At the r²SCAN+rVV10 level, the band of the symmetric C-H stretch of CH2 bonded to C and Ir (mixed with the antisymmetric C-H stretch of CH3 bonded to C; one mode per cell) at the reacting site before the step ZnEt* → Zn* + Et* (earlier: ZnEt2 dissociates at its bond to Et) on clean (111) surface of iridium (supercell cross-section 1.0 nm²) (remark: such values missed their lab check in r2SCAN+rVV10; noisy force constants) shows a harmonic frequency of 3000 cm⁻¹, an anharmonic wavenumber ν̃_anh (Morse approximation) of 2865 cm⁻¹ and a harmonic frequency with H replaced by D of 2180 cm⁻¹. At the HSE06 ΔSCF on r²SCAN geometries level, an O atom (of a hydroxyl; neighbours In at 2.17 Å (which has 6 O), In at 2.20 Å (6 O), In at 2.44 Å (6 O); H at 1.020 Å; 1.02 Å from the defect) at interstitial H (charge +1; as a hydroxyl; nearest metals In at 2.5 Å, In at 2.6 Å, In at 2.8 Å, Ga at 2.8 Å and In at 3.1 Å) in amorphous In-Ga oxide (In:Ga = 2:1) (remark: a learned potential made the glass; without the cell's charged background, about 0.2 eV higher per unit of positive charge) shows an O 1s core-level shift (CLS) from the mean O binding energy in the pristine film of 1.21 eV. At the r²SCAN+rVV10 level, the reaction PH3(g) → PH2* + H* (dissociative adsorption; PH2 goes to the Al atom and H to the N atom) at two bonded surface atoms (bare Al and bare N) on bare AlN(11$\bar{2}$0) (slab area 1.07 nm² per cell) (remark: not checked against measurements) shows an E$_{ads}$ before reaction (negative = bound) of -1.05 eV and a product energy relative to the isolated reactants of -1.37 eV. According to HSE06, Rh$_{Si}$ in 4H-SiC (P6$_3$mc) (4H polytype, charge -1, spin 1, on the hexagonal site of Si, about Cs symmetry, nucleus: Si with 4 C at 1.84 to 1.90 Å, 3.1 Å from the atom with the most spin, mean of 2 alike) (remark: the ground state is unsure; the isotropic part lacks core polarization) has a ²⁹Si principal hyperfine coupling constant (smallest in magnitude) of -10.3 MHz, a ²⁹Si A-tensor principal component of second-largest magnitude of -10.6 MHz and a largest-magnitude principal value of the ²⁹Si hyperfine tensor of -12.2 MHz. At the rev-vdW-DF2 on r²SCAN+rVV10 geometries level, the reaction In-O + NH3 → In-NH2 + H-O of one molecule with one In-O bond in InGaZnO$_4$ in the amorphous state (for one 2.19 Å In–O linkage taken as typical, its attacked In having 6 bonds to O and its outgoing O bridging 4 In at 108°, 112° and 139° to the linkage) (remark: not checked against measurements; a learned potential made the glass; the search is unsure in glasses with a metal) shows a pre-reactive complex energy relative to the separated reactants (free molecule and empty glass) of 1.40 eV. According to ωB97M-V//PBE0-D3(BJ), the gas-phase reaction AlMeCl2(NH3) → AlMeCl2 + NH3 (remark: this method missed its lab check) has a reaction free energy at 700 K and 1 bar of 29 kJ mol⁻¹. At the optB88-vdW on rev-vdW-DF2 geometries level, an ordered monolayer of the carboxylic acid C19H38O2 (R-COOH → RCOO* + H*, R = octadecyl, H* on a surface anion) on bare hexagonal La$_2$O$_3$(0001) (packing density 4.99 molecules/nm², 2 per supercell) (remark: not checked against measurements; includes a rearrangement of the surface) shows a reaction energy per molecule relative to the uncoated surface and gas-phase molecules (negative = favorable) of -3.59 eV. At the r²SCAN+rVV10 level, one NH3 molecule in TiSi$_2$O$_6$ in the amorphous state (static, min.-energy site, 1 cell, d(center–nearest atom) = 2.42 Å in pristine glass, min. contact d(H···O) = 2.17 Å) (remark: a learned potential made the glass; bonds of the glass change) shows a sum of the net Bader charges of the molecule's atoms of 0.11 e, a bond length (maximum over the molecule's bonds) of 1.024 angstrom, a greatest distance moved by any atom of the glass of 0.77 angstrom and a glass strain energy of 0.63 eV. According to BEEF-vdW on rev-vdW-DF2 geometries, an ordered monolayer of the carboxylic acid C8H8O2 (R-COOH → RCOO* + H*, R = benzyl, H* on a surface anion) on bare (10$\bar{1}$0)-oriented GaN surface (packing density 3.04 molecules/nm², 1 per supercell) (remark: not checked against measurements) has a reaction energy per molecule relative to the uncoated surface and gas-phase molecules (negative = favorable) of -3.55 eV. According to ωB97M-V/SMD//B3LYP-D4, the aqueous cleavage of the Si-N bond of Si(NH2)3-NH2 (a cluster model of silicon nitride) by F⁻ (4 further explicit waters, etchant at 1 mol/L, associative path) (remark: this method missed its lab check) has a ΔG(separated reactants → Si-N cleavage TS3) at 25 °C of 46.9 kJ mol⁻¹ and a product-complex free energy at 25 °C, referenced to the free reactants of -17.3 kJ mol⁻¹. At the r²SCAN+rVV10 level, one Br atom on suspended monolayer hexagonal BN with a tetravacancy of one N and its three bonded neighbours (remark: r2SCAN+rVV10 missed the one such barrier measured; bonds of the sheet break open; the top is no saddle, but the path's highest minimum; only between two bound sites, not for getting free; leaving the opening costs more) shows a crossing barrier through the membrane from the deepest minimum of 0.92 eV. At the r²SCAN + defect scattering theory level, an added Al atom in NiAl (Pm$\bar{3}$m) (having replaced one Ni by kick-out, that Ni pushed off its site) (remark: not checked against measurements; a host atom left its site as it relaxed; may depend on the cell's size) shows a residual resistivity per atomic percent in the dilute limit of 11.5 μΩ cm per at.%. According to B3LYP-D4/C-PCM, the aqueous cleavage of the Ga-O bond of Ga(OH)2(H2O)-OSn(OH)3 (a cluster model of an oxide of In, Ga, Zn or Sn, such as IGZO or ITO) by acid hydrolysis with H3O⁺ (3 more waters included explicitly, 1 mol dm⁻³ etchant, proceeds by hydrolysis) (remark: this method missed its lab check; a structure keeps a stray imaginary mode; the metal has fewer neighbors than in many solids, so may react far more easily than its film; the metal may hold too few waters; ωB97M-V's barriers on metals are below measured ones; forms with a further bridge, which can be much lower, were left out) has a free energy rise between the two structures that determine the ωB97M-V barrier (25 °C) of 51.9 kJ mol⁻¹. At the LAK on r²SCAN geometries level, an In atom (bonded to 5 O; to 6 O without the defect; 2.49 Å from the defect) at an O vacancy (charge 0; the missing O was bonded to 4 In; nearest metals In at 2.0 Å, In at 2.0 Å, In at 2.5 Å, In at 2.6 Å and In at 3.3 Å) in amorphous oxide of In and Zn in the atomic ratio 2:1 (remark: such values missed their lab check, which had only other elements; a learned potential made the glass; it may ionize in a larger cell; includes a lasting rearrangement of the glass) shows a ¹¹⁵In nuclear quadrupole coupling constant (C_Q) of 276 MHz. According to r²SCAN ΔSCF on r²SCAN+rVV10 geometries, an O atom (in ClMoO2; bonded to Mo) of reacted MoO2Cl2 (split into ClMoO2 (on Ga and O) and Cl (on Ga)) on clean β-Ga$_2$O$_3$(010) surface (coverage 0.73 × 10¹⁴ cm⁻²) (remark: not checked against measurements; the surface is metastable, as it has a lower form; other products may be lower; less sure, as electrons probably drifted into a level that the hole pulls down) has an E$_B$(O 1s) − E$_B$(O 1s, O bonded to Mo in MoO$_2$Cl$_2$ gas) of -1.55 eV and a final-state component ΔE$_{final}$ of the O 1s shift from O bonded to Mo in MoO$_2$Cl$_2$ gas of -1.42 eV. According to r²SCAN+rVV10, a free-standing (001) film of 6 cation layers cut from polar orthorhombic (Pca21) HfO2 (polar axis c, 1×2 cell, with 2 × (OH⁻ added on the positive face and H⁺ added on the negative face), doped with 1 Mg for Hf and 1 O vacancy per 52 Å² cell, dopants in the middle layers) (remark: not checked against measurements; the doped film is only metastable; includes a lasting rearrangement of the host; includes a rearrangement of a face; sensitive to the arrangement of H; its sign can depend on which middle layer the dopants took) has a dopant-induced shift in the vacuum-level step ΔE$_{vac}$ (P+ surface minus P− surface) of -1.32 eV. At the HSE06 on r²SCAN geometries level, a Zn atom (with a share of the trapped electrons; neighbours O at 1.98, 2.05 and 2.10 Å; nearest metal Zn at 2.45 Å; 4.29 Å from the defect) at interstitial H (charge -1; as a hydroxyl; nearest metals Zn at 2.4 Å, Zn at 2.4 Å, Zn at 2.7 Å, Zn at 2.8 Å and Zn at 2.9 Å) in amorphous In-Zn oxide (In:Zn = 1:3) (remark: such values missed their lab check; a learned potential made the glass; it may ionize in a larger cell; metals trap two of the electrons, and in HSE06 such forms are almost never as stable as charge +1; includes a lasting rearrangement of the glass) shows a ⁶⁷Zn quadrupolar coupling constant C_Q of 44.5 MHz and an electric field gradient asymmetry parameter of 0.15. At the r2SCAN level, an O vacancy holding one H (charge +1) in amorphous oxide with a metal composition of In:Ga:Zn = 2:1:1 (remark: not checked against measurements; a learned potential made the glass; with the core hole its sign may differ; some sites include a lasting rearrangement of the glass) shows an initial-state O 1s ΔBE scatter (1σ) among 24 sites, each averaged over O within 4 Å of the defect, relative to the same atoms without the defect of 0.09 eV. According to HSE06, a nearest-neighbor O$_{i}$–Ti$_{Hf}$ pair in HfO$_2$ (Pca2$_1$) (charge -1, spin 1/2, about C1 symmetry, nucleus: O with 2 Hf at 2.02 to 2.10 Å and 1 Ti at 2.14 Å, 4.0 Å from the atom with the most spin) (remark: this charge is never the stable one; the electron may be partly the host's own) has a ¹⁷O A$_{iso}$ of -5.95 MHz, an axial component of the ¹⁷O hyperfine tensor, (A∥ − A$_{iso}$)/2 of -5.90 MHz, a ¹⁷O quadrupole coupling constant of 2.56 MHz, an asymmetry parameter η of 0.73, an integrated spin magnetization in the atom's Voronoi volume of 0.033 electrons and a N$_s$↑ − N$_s$↓ in the atom's PAW sphere of 0.001 electrons. According to HISS, Sn on Si's site near the interface of SiO2 on the polar faces of 4H-SiC (1.2 Å into the amorphous SiO2 from interface 2, the C face, (000-1), of 4H-SiC against SiO2, at a site bonded to 1 C + 3 O) (remark: one site in one model; includes a wider rearrangement of the stack; its depth differs with its charge; the same calculation in HSE06 missed its lab check) has a 0/-1 CTL referenced to the 4H-SiC VBM of 2.80 eV and a -1/-2 CTL referenced to the 4H-SiC VBM of 3.28 eV. According to r2SCAN, an In atom (bonded to 5 O; 3.34 Å from the defect) at an O vacancy (charge +2; the missing O was bonded to 1 In and 3 Zn; nearest metals Zn at 1.7 Å, Zn at 1.9 Å, Zn at 2.5 Å, In at 2.7 Å and Zn at 3.3 Å) in amorphous oxide of In and Zn in the atomic ratio 1:5 (remark: such values missed their lab check, which had only other elements; a learned potential made the glass; includes a lasting rearrangement of the glass) has a ¹¹⁵In nuclear quadrupole coupling constant (C_Q) of 135 MHz and an electric field gradient asymmetry parameter of 0.72. At the HSE06 level, a nearest-neighbor V$_{O}$–In$_{Zn}$ pair in wurtzite ZnO (P6$_3$mc) (N↑ − N↓ equivalent to 1 μB at q = +2 and 0 μB at q = +1) (remark: one charge is never the lowest (negative U); the pair isn't bound at some charges; such values missed their lab check) shows an E$_{rel}$ (q = +2, from the q = +1 geometry) of 0.85 eV, a Huang–Rhys S of the final charge state +2 after a vertical transition at the geometry of charge state +1 of 47, an effective harmonic phonon energy of the q = +2 potential energy curve in the +2/+1 configuration coordinate diagram of 15 meV, an E$_{rel}$ (q = +1, from the q = +2 geometry) of 0.96 eV, a Huang–Rhys S of the final charge state +1 after a vertical transition at the geometry of charge state +2 of 43 and an effective harmonic phonon energy of the q = +1 potential energy curve in the +2/+1 configuration coordinate diagram of 19 meV. According to harmonic transition-state theory on r²SCAN+rVV10//rev-vdW-DF2, the decomposition step of surface-bound cyclic CH(O)CHCHCH$_2$CHCH to cyclic CH(O)CHCHCHCHCH plus adsorbed H on Rh(100) (remark: the same calculation in rev-vdW-DF2 missed its lab check on barriers) has a 200 °C forward rate constant, log10(k/s⁻¹) of 9.5, a 300 °C forward rate constant, log10(k/s⁻¹) of 10.2, a 400 °C forward rate constant, log10(k/s⁻¹) of 10.7 and a log10(k$_{rev}$/s⁻¹) at 300 °C, per site at unit coverages of 3.5. At the HSE06 ΔSCF on r²SCAN+rVV10 geometries level, an N atom (in C9H17HfN2O3; bonded to 2 C and Hf; accepting an H bond from O; one of 2 alike) of the adsorbed product of the step O-Hf(C5H5)(NMe2)2* + O3 → O-Hf(C5H5)(NMe2)(NMeCH2-OOOH)* (earlier: HfCp(NMe2)3 binds at O-H and loses NMe2 as HNMe2) on silanol-terminated SiO$_2$ (α-cristobalite, (101) face) with 4.9 single ≡Si–OH sites per nm² (coverage 0.61 × 10¹⁴ cm⁻²) (remark: not checked against measurements; the product may have lower forms) shows a core-level N 1s binding-energy shift relative to N bonded to 2 C and Hf in gaseous HfCp(NMe2)3, a mean over 3 such atoms of 0.85 eV. According to rev-vdW-DF2, the band of the Al-Si stretch of Si bonded to Al and three C (mixed with the motion of the slab's own bonds; 2 modes per cell) at the reacting site before the step SiMe3* → SiMe2* + Me* (earlier: SiMe3(NMe2) dissociates at its bond to NMe2) on clean (111) surface of aluminum (supercell cross-section 1.1 nm²) (remark: such values missed their lab check in r2SCAN+rVV10) has a mean harmonic wavenumber weighted by IR intensity of 359 cm⁻¹. At the LAK on r²SCAN geometries level, an O atom (bonded to 1 In and 3 Zn; 2.73 Å from the defect) at interstitial H (charge -1; as a hydroxyl; nearest metals Zn at 2.7 Å, In at 2.7 Å, Zn at 2.8 Å, Zn at 3.1 Å and Zn at 3.1 Å) in amorphous oxide of In and Zn in the atomic ratio 1:2 (remark: such values missed their lab check; a learned potential made the glass; it may ionize in a larger cell; metals trap two of the electrons, and in HSE06 such forms are almost never as stable as charge +1; includes a lasting rearrangement of the glass) shows a ¹⁷O C_Q of 3.01 MHz. At the optB88-vdW//rev-vdW-DF2 level, the elementary step CH$_3$CH$_2$C* + * → CH$_3$CHC* + H* on Mo$_5$Si$_3$(110) with Si termination (remark: the same calculation in rev-vdW-DF2 missed its lab check) shows an energy barrier for the surface reaction from the adsorbed initial state of 0.54 eV. According to G0W0@ωB97X-D3(BJ)//ωB97X-D3(BJ), gaseous HBr (name: hydrogen bromide) (remark: not checked against measurements) has an IE of occupied level 3, numbered from the top with degenerate levels merged of 25.7 eV. At the ωB97M-V/SMD//B3LYP-D4 level, the wet-etch step in which aqueous OH⁻ and N(CH$_3$)$_4$⁺ together break the Si-O bond of the SiO$_2$ model Si(OSiH$_3$)(OH)F-OSiH$_3$ (associative route in 1 M pre-associated etchant with 3 extra explicit solvent waters) (remark: this method missed its lab check) shows a gas-phase electronic term ΔE‡_gas of the Gibbs energy of activation at 25 °C of 29.6 kJ mol⁻¹, a solvation contribution to the Gibbs free energy of activation (implicit solvent, 25 °C) of 17.6 kJ mol⁻¹, a contribution of the zero-point energy change to the free energy of activation at 25 °C of 0.9 kJ mol⁻¹, a ΔH$_{therm}$ contribution to ΔG‡(25 °C) of -8.0 kJ mol⁻¹ and a −TΔS contribution to ΔG‡ at 25 °C of 18.8 kJ mol⁻¹. At the r²SCAN+rVV10 level, a free-standing (101) slab of tetragonal (P42/nmc) Hf$_{0.5}$Zr$_{0.5}$O$_2$ with 6 cation layers (indexed on a 3.6 × 3.6 × 5.2 Å cell, Hf and Zr in alternate planes, bare, doped with 1 Ti for Hf per 45 Å² cell, dopants in the second cation layer) (remark: not checked against measurements) shows a mean change on doping in the bond vectors of cation layer 1, counted from the face near the dopants of 0.27 angstrom, a mean change on doping in the bond vectors of cation layer 2, counted from the face near the dopants of 0.18 angstrom, a mean change on doping in the bond vectors of cation layer 3, counted from the face near the dopants of 0.09 angstrom, a mean change on doping in the bond vectors of cation layer 4, counted from the face near the dopants of 0.03 angstrom, a mean change on doping in the bond vectors of cation layer 5, counted from the face near the dopants of 0.01 angstrom and a mean change on doping in the bond vectors of cation layer 6, counted from the face near the dopants of 0.01 angstrom. According to HSE06, a nearest-neighbor Ti$_{Si}$–B$_{Si}$ pair in β-Si$_3$N$_4$ (charge 0, spin 1/2, about Cs symmetry, nucleus: N with 1 B at 1.63 Å, 1 Si at 1.78 Å and 1 Ti at 1.96 Å, with the most spin) has a nitrogen-14 hyperfine interaction tensor eigenvalue closest to zero of -7.61 MHz, an intermediate-magnitude principal value of the ¹⁴N hyperfine tensor of -8.78 MHz, a largest-magnitude principal value of the ¹⁴N hyperfine tensor of 96.3 MHz and a core polarisation term of the ¹⁴N isotropic HFCC of -35.4 MHz. At the PBE0-D3(BJ)//ωB97X-D3(BJ) level, the gas-phase dissociative ionization e⁻ + Pt(CO)3(SMe2) → Pt(CO)3 + Me2S⁺ + 2 e⁻ (remark: not checked against measurements) shows a thermochemical reaction threshold ΔE(0 K) of 8.99 eV.